Computed values

formula  symmetry  case  theory  remark  result
VIrGa  -  (10-10) film, film thickness ~12 Å, plane indexed on the ordered lattice, Al replacing the outermost Ga atoms  DFT (PBEsol)  -  density of states within about 0.2 eV of the Fermi level 0.800 states/eV per atom; spin polarisation near the Fermi level 2.27 %; largest spin moment on one atom 0.887 μB
monoclinic ordered Ta0.375Nb0.625P  Cm  substitutional Ge impurity at the P site (Ge_P) (site 4 of 8), 1 of 16 replaced  HSE06 hybrid DFT  -  density of states within about 0.4 eV of the Fermi level 0.187 states/eV per atom
TaAu2Cu  P4mm  (110) surface, 8.1 Å film  r2SCAN meta-GGA  -  density of states within about 0.2 eV of the Fermi level 0.664 states/eV per atom
tetragonal TaMoN  P4/nmm  substitutional Na impurity at the Ta site (Na_Ta), 1 of 8 replaced  HISS  -  density of states within about 0.4 eV of the Fermi level 0.196 states/eV per atom
tetragonal Ba9In4 (101) surface  I4/m  film 16.2 angstroms in thickness  DFT (PBEsol)  -  density of states within about 0.2 eV of the Fermi level 1.114 states/eV per atom
monoclinic ordered Cd0.5Hg0.5Se (010) surface  Cm  film 10.8 angstroms in thickness  Stillinger-Weber (force field)  -  surface energy 0.66 J/m2
orthorhombic TiPdSi  Pnma  -  MACE-MPA-0 (machine-learned potential)  -  volume 14.9 Å³/atom
cubic CsInBr3 (110) surface  Fm-3m  film 12.1 angstroms in thickness  HISS  -  calculated smallest direct gap 1.724 eV
cubic Pd3Ag2S  P4_132  neutral S antisite on the Pd site (S_Pd), pure-element reservoirs, 24-atom supercell  BLYP  doubtful: it includes the strain energy of another functional's geometry  defect formation energy 1.65 eV
monoclinic SrLaO4 (010) surface  Cm  film 6.1 angstroms in thickness  r2SCAN meta-GGA  -  surface energy 0.81 J/m2
tetragonal HfPd9Bi2  P4/mmm  neutral interstitial N atom (N_i), supercell of 24 atoms  DFT (PBEsol)  -  density of states within about 0.4 eV of the Fermi level 0.479 states/eV per atom
cubic In3Sn (111) surface  Pm-3m  film 5.4 angstroms in thickness  LDA (VWN)  doubtful  density of states within about 0.2 eV of the Fermi level 0.413 states/eV per atom
tetragonal LaYAgZn (110) surface  P4mm  film 10.2 angstroms in thickness  WC  -  density of states within about 0.2 eV of the Fermi level 1.083 states/eV per atom
hexagonal YIrBi (10-10) surface  P-62m  film 6.6 angstroms in thickness  DFT (PBEsol)  -  density of states within about 0.2 eV of the Fermi level 0.690 states/eV per atom
tetragonal Sr4SbP2  I-42d  substitutional In impurity at the Sb site (In_Sb), 1 of 4 replaced  DFT (PBEsol)  -  density of states within about 0.4 eV of the Fermi level 0.377 states/eV per atom
trigonal CoCuAl4  P3m1  neutral vacant Co site (Vac_Co), pure-element reservoirs, 24-atom supercell  DFT-LDA  doubtful: it includes the strain energy of another functional's geometry  defect formation energy 1.35 eV
tetragonal YNi4Sb2 (100) surface  P4_2/mnm  film 7.4 angstroms in thickness  PET-OMat-S (machine-learned potential)  -  surface energy 1.19 J/m2
orthorhombic K2LiGaAs2 (110) surface  Cmce  film 9.6 angstroms in thickness  HSE06 hybrid DFT  -  mean distance to the nearest neighbour 2.740 Å; distance between the film's outermost nuclei 8.248 Å; shortest distance between two atoms 2.328 Å
tetragonal V3Au2 (110) surface  I4/mmm  film 8.6 angstroms in thickness  r2SCAN meta-GGA  -  mean distance to the nearest neighbour 2.513 Å; distance between the film's outermost nuclei 6.719 Å; shortest distance between two atoms 2.366 Å
La2CuZnSi2  P-6m2  (11-20) surface, 4.2 Å film  r2SCAN meta-GGA  -  mean distance to the nearest neighbour 2.552 Å; distance between the film's outermost nuclei 2.396 Å; shortest distance between two atoms 2.288 Å
orthorhombic Ti4FeNi  Cmmm  -  HISS  -  calculated band gap 0.00 eV
orthorhombic ordered Ta0.25Nb0.75S2  Imm2  -  r2SCAN+D3(BJ)  -  volume 19.1 Å³/atom
monoclinic Rh4Co  C2/m  -  PBEsol+SOC  -  net moment 0.40 μB/atom
cubic NaMoF6 (001) surface  Fm-3m  film 8.4 angstroms in thickness  HSE03  -  largest spin moment on one atom 0.592 μB
tetragonal Sc2PdAg  P4/mmm  -  PET-MAD-S 1.6 (machine-learned potential)  -  elastic constant C44 41.73 GPa; Poisson's ratio (Hill average) 0.318; longitudinal speed of sound in a polycrystal 4.537 km/s; transverse speed of sound in a polycrystal 2.345 km/s; elastic Debye temperature 293.3 K
tetragonal HfAgGe2  P4/nmm  substitutional Si impurity at the Ge site (Si_Ge) (next to 4 Ge and 4 Hf), 1 of 16 replaced  r2SCAN+SOC  doubtful: it includes the strain energy of another functional's geometry  substitution energy 0.01 eV
tetragonal CaRh2Ge2  I4/mmm  -  DFT (PBEsol)  -  energy of formation -0.83 eV/atom
tetragonal NiNbGe2 (100) surface  P4/nmm  film 11.0 angstroms in thickness  DFT (PBEsol)  -  work function 4.56 eV
monoclinic TaNbVO6  Cm  -  HSE06 hybrid DFT  -  energy of formation -2.81 eV/atom
cubic Rb2MnHgCl6 (100) surface  Fm-3m  film 14.4 angstroms in thickness  r2SCAN+rVV10  not the ground state  ionization energy 5.82 eV
orthorhombic ZrMoGe  Pnma  -  HSE12s  -  density of states within about 0.4 eV of the Fermi level 0.354 states/eV per atom
tetragonal Sc2CuSe4  I4_1/amd  substitutional Cl impurity at the Se site (Cl_Se), 1 of 16 replaced  PET-MAD-S 1.6 (machine-learned potential)  -  substitution energy -1.75 eV